DFT results

Q: What does DFT (r2SCAN) give for the complex formed by a substitutional F impurity at the O site and interstitial O (F_{O}–O_{i}) in HfZrO4 in Pc (ordered mixed crystal) (remark: F_O–O_i(-1) has rearranged away from the named sites; the host may rearrange around F_O–O_i(-3))?
A: The E(-/3-) - E_VBM is 4.43 eV.

Task: estimate the r2SCAN+U result for a (110)-oriented surface of Na2VO(P2O7) in P2_1/c (O termination above O and O, from the bulk band edges).
Answer: ionization potential (IP) 7.19 eV

Task: estimate the r2SCAN with HSE06 band edges result for a substitutional Tm impurity at the Ca site (Tm_{Ca}) in Ca4Ta2O9 in P2_1/c (Wyck. 2d, x/a = 0.5, y/b = 0, z/c = 0.5) (remark: further charges may be stable; 4f levels left out).
Answer: E(+/0) - E_VBM 5.05 eV and E_CBM - E(+/0) 0.53 eV

Q: What does DFT (r2SCAN) give for LaTaON2 in Fmmm?
A: The energy above the hull (EAH) is 50 meV/atom, the crystal binding energy relative to isolated atoms is 7.06 eV per atom, the density is 9.20 g/cm³ and the heat of formation with spin-orbit effects included is -2.198 eV per atom.

Task: estimate the DFT (r2SCAN) result for a (120)-oriented wurtzite-stannite Cu2CdSiS4 surface (CuS termination above CdS and S).
Answer: scalar surface stress ½ Tr f (positive if tensile) -0.1 N/m

Task: estimate the hybrid DFT (HSE06) result for a (001)-oriented BaNd2CoS5 surface in I4/mcm (a half layer of S termination above BaCo, from the bulk band edges) (remark: 4f levels left out).
Answer: ionization potential (IP) 6.84 eV

Q: What does DFT (r2SCAN) give for a (20-1)-oriented CaMg2F6 surface in C2/m (F termination above Mg, from the bulk band edges)?
A: The ionization potential (IP) is 9.17 eV.

Q: What does r2SCAN+rVV10 give for a (100)-oriented Ba2ScInS5 surface in Cmc2_1 (Ba2ScInS5 termination above Ba2ScInS5)?
A: The computed surface bandgap E_g is 2.17 eV.

Task: estimate the DFT (r2SCAN) result for the (101) surface of CoPdP in P4/nmm (ending in Pd over Co).
Answer: scalar surface stress ½ Tr f (positive if tensile) 1.3 N/m

Task: estimate the r2SCAN with HSE06 band edges result for an O-site vacancy (V_{O}) in alpha-ZrW2O8 (Wyckoff site 4a, (x, y, z) = (0.48, 0.48, 0.48), atomic chemical potentials minimizing the defect formation energy) (remark: further charges may be stable).
Answer: charge-state +2 formation energy (E_F at the VB maximum) -5.35 eV, charge-state +1 formation energy (E_F at the VB maximum) -2.04 eV and charge-state 0 formation energy (E_F at the VB maximum) 2.57 eV

Task: estimate the r2SCAN+rVV10 result for 1T-HfTe2.
Answer: ΔE_f -0.98 eV per atom

Task: estimate the r2SCAN+rVV10 with HSE06 band edges result for an Y-site vacancy (V_{Y}) in Rb2YScTe4 in P2/m (remark: further charges may be stable).
Answer: number of unpaired electrons (q = +1) 0.00, number of unpaired electrons (q = -2) 1 and number of unpaired electrons (q = -3) 0.00

Q: What does DFT (r2SCAN) give for a (10-11)-oriented hexagonal NiSe surface in P6_3/mmc (a half layer of Ni termination above Se, from the bulk band edges)?
A: The electron affinity is 5.00 eV.

Task: estimate the r2SCAN with HSE06 band edges result for an O-site vacancy (V_{O}) in BaAlNbO5 in C2/c (Wyckoff position 8f (0.2, 0.43, 0.9), at the chemical potential limit most favorable to the defect) (remark: further charges may be stable).
Answer: formation energy with the Fermi level at midgap -1.93 eV

Task: estimate the hybrid DFT (HSE06) result for the complex formed by a substitutional N impurity at the O site and a H interstitial (N_{O}–H_{i}) in m-HfO2.
Answer: association energy for E_F = E_v + E_g/2 (positive if bound) 0.93 eV, association energy for n-type limit, E_F = E_c (positive if bound) -0.11 eV and association energy for neutral defects (positive if bound) 4.79 eV

Task: estimate the DFT (r2SCAN) result for the complex formed by a substitutional Cl impurity at the S site and a H interstitial (Cl_{S}–H_{i}) in zinc-blende ZnS in F-43m.
Answer: metastable E(+/0) - E_VBM 0.34 eV